* BaPd$_{2}$Al$_{5}$ (space group Immm): WC near-Fermi-level density of states (DOS, window half-width ≈ 0.2 eV) 0.333 states/eV per atom
* TiNbV$_{2}$Pd$_{12}$ (space group I4/mmm): PBEsol average volume per atom 14.5 Å^3/atom
* CaMgAg$_{3}$AuIn$_{2}$ (space group R3m), R3m-type order, 17% pairs of dissimilar atoms: SevenNet-0 (machine-learned potential) average volume per atom 21.0 Å^3/atom
* C$_{4}$H$_{20}$Cl$_{6}$Ir$_{2}$O$_{6}$ (space group P$\bar{1}$), at a pressure of 2 GPa: rVV10 (remark: doubtful) m$_{e}$* 2.71 m_e
* C$_{3}$H$_{6}$N$_{8}$O$_{6}$ (space group P$\bar{1}$), at a pressure of 2 GPa: HSE06+D3(BJ) computed minimum direct band gap 3.144 eV
* Ca$_{4}$ZnO$_{5}$ (space group I4): MACE-MPA-0 (machine-learned potential) lowest ω$_{opt}$(Γ) (< 0 if imaginary) 92.38 cm-1
* Na$_{2}$YLaO$_{4}$ (space group P2/m): MACE-MPA-0 (machine-learned potential) average volume per atom 15.4 Å^3/atom
* ordered Hg$_{0.4}$Zn$_{0.6}$Se$_{0.6}$Te$_{0.4}$ (space group Cm): MACE-MPA-0 (machine-learned potential) bulk elastic modulus 44 GPa
* Mg$_{2}$PtPd$_{3}$ (space group Cmmm), (001) biaxial strain, ε = +2.25%: PBEsol computed E$_{g}$ 0.00 eV
* CoCuO$_{4}$ (space group I4$_{1}$md), keeping the IrCuO$_{4}$ lattice: SCAN+rVV10 near-Fermi-level density of states (DOS, window half-width ≈ 0.4 eV) 0.525 states/eV per atom, spin polarization near E$_{F}$ -72.60 %, largest atomic spin magnetic moment 0.899 μ_B
* NpCuAsO (space group P4/nmm): PBEsol density 10.93 g/cm^3, average distance from each atom to its closest neighbor 2.355 Å, cell parameter a 3.798 Å, c-axis lattice parameter 8.246 Å, ⟨d⟩ from the As site to its 4 NNs 2.432 Å
* BiOI, isolated sheet: PBEsol ionization energy 6.29 eV